r²SCAN gives Y₄SnCSb [Cmcm] a free-carrier plasma frequency of 2.36 eV, a Fermi velocity v_F (rms) of 3.11 ×10⁵ m/s, an electrical resistivity times electron MFP of 29.6 ×10⁻¹⁶ Ω m², a minimum plasma frequency of 2.33 eV, a maximum plasma frequency of 2.38 eV and an electrical resistivity times electron mean free path (ρ·λ) for transport along the best axis of 27.9 ×10⁻¹⁶ Ω m².